DFT results

| Formula | Functional | Remark | Result |
|---|---|---|---|
| BiBrTe on PtTeSe | r²SCAN+rVV10 | - | binding energy between the layers 13.4 meV/Å²; vertical distance between the layers 3.50 Å; interface dipole -0.150 eV |
| cubic SrPd2(111)/cubic Ni3Si(111) | r²SCAN+rVV10 | - | work per unit area to separate the interface into two free surfaces 2.37 J/m²; shortest interfacial contact distance 2.41 Å; work function of SrPd2 minus that of Ni3Si -2.32 eV |
| film of rhombohedral RbHoS2(0001) on cubic InP(111)B, fit 2 | r²SCAN+rVV10 with HSE06 band edges | 4f levels left out | valence band offset Ev(RbHoS2) − Ev(InP) -0.892 eV; conduction band offset Ec(RbHoS2) − Ec(InP) 0.881 eV |
| cubic TiRu(110)/cubic NaF(100), fit 2 | r²SCAN+rVV10 | this method failed a lab check: work of separation | work per unit area to separate the interface into two free surfaces 0.672 J/m² |